First-principles data

We ran PBEsol on monoclinic KCuH2O2 in C2 (at 10 GPa) (remark: doubtful) and found that its shortest H–neighbor distance in the first coordination shell is 1.007 Å and its maximum first-shell bond length around hydrogen is 1.007 Å.